| formula | space group | system | theory | maximum long-time d-shell magnetic moment in the paramagnetic phase [μB] | largest instantaneous d-electron local moment [μB] |
|---|---|---|---|---|---|
| lithium strontium ruthenium oxide (LiSr2RuO6) | Fm-3m | V_Ru⁰ center, 40-atom cell | PBEsol+DMFT | 0.406 | 1.714 |